Calculated properties

[ωB97M-V/SMD//B3LYP-D4 with no outer waters] aqueous [HfF2(OH)2(H2O)2], distorted octahedral, singlet: Hf IAO atomic charge = 1.79 e, mean IAO charge of the coordinated fluorine atoms = -0.61 e, IAO group charge averaged over the water ligands = 0.18 e, mean IAO charge of the hydroxo ligands = -0.46 e, q_IAO(most positive H) = 0.440 e
[ωB97M-V/SMD//B3LYP-D4 with no outer waters] aqueous [Hf(C3H6NO2)(OH)3(H2O)], distorted octahedral, singlet, ligand bound by 1 amine N and 1 carboxyl O; ligand, in any protonation state: L-alaninate: Hf IAO atomic charge = 1.71 e, intrinsic atomic orbital charge on the L-alaninate ligand = -0.47 e, mean IAO charge of the hydroxo ligands = -0.47 e, net IAO charge on the coordinated water molecule = 0.17 e, q_IAO(most positive H) = 0.438 e
[ωB97M-V/SMD//B3LYP-D4 with no outer waters] aqueous [Hf(HO2)2(OH)2(H2O)2], distorted pentagonal bipyramidal, singlet, ligand bound by 2 O and 1 OH, protonated at O and coordinated O; ligand, in any protonation state: peroxide: Hf IAO atomic charge = 1.69 e, average IAO charge per HO2 ligand = -0.50 e, mean IAO charge of the hydroxo ligands = -0.50 e, IAO group charge averaged over the water ligands = 0.16 e, q_IAO(most positive H) = 0.438 e
[ωB97M-V/SMD//B3LYP-D4 with no outer waters] [Hf(C6H4O2)(OH)2(H2O)2] in aqueous solution, distorted octahedral, singlet, ligand bound by 2 phenolic O; ligand, in any protonation state: catecholate: Hf IAO atomic charge = 1.74 e, intrinsic atomic orbital charge on the catecholate ligand = -1.20 e, mean IAO charge of the hydroxo ligands = -0.47 e, IAO group charge averaged over the water ligands = 0.20 e, q_IAO(most positive H) = 0.448 e